At the RPBE ΔSCF on r2SCAN+rVV10 geometries level, a Cl atom (bonded to 3 Ru of the surface) of reacted SnCl4 (split into Cl3Sn (on O and Ru) and Cl (on Ru)) on Ru(0001) surface with a 1/4 ML p(2×2) oxygen adlayer in hcp hollow sites (at a coverage of 0.99/nm²) (remark: its lab check passed, but had no case like this; other products may be lower) shows a core-level Cl 2p3/2 binding energy (from the Fermi level, calibrated to one measured line) of 198.54 eV.